Simulation summary

[hybrid DFT (HSE06)] CoGeSn [F-43m]: computed Eg = 0.00 eV
[DFT (PBEsol)] CuGePS [R3m], +1.12% shear strain between [1-100] and [11-20]: lowest zone-centre optic mode frequency (negative when imaginary) = 71.73 1/cm
[DFT (r2SCAN)] AlAs2Ga [R3m]: cell volume per atom = 22.8 Å3/atom
[r2SCAN+D3(BJ)] Al2CO [I-42d]: cell volume per atom = 11.1 Å3/atom
[DFT (r2SCAN)] C4Ge3Sn [Pm] (remark: without LO-TO splitting): maximum zone-center phonon frequency (no LO-TO splitting) = 1094 1/cm
[DFT (PBEsol)] NaLuRuH6 [F-43m] (remark: without LO-TO splitting): maximum zone-center phonon frequency (no LO-TO splitting) = 1867 1/cm
[hybrid DFT (HSE06)] BrI5MnRb2 [I4mm]: cell volume per atom = 40.6 Å3/atom
[OFR2] AlIn2N4Sc [R-3m]: cell volume per atom = 11.2 Å3/atom
[DFT (PBEsol)] AlInSb2 [Cmmm]: formation energy per atom = 0.08 eV atom⁻¹
[DFT (LDA)] F4Tl2Zn [I4/mmm]: cell volume per atom = 15.8 Å3/atom
[hybrid DFT (HSE06)] O9Sc5Y [P31m]: cell volume per atom = 11.4 Å3/atom
[TASK] Hg2Mg2Se3Te [P3m1]: computed Eg = 1.01 eV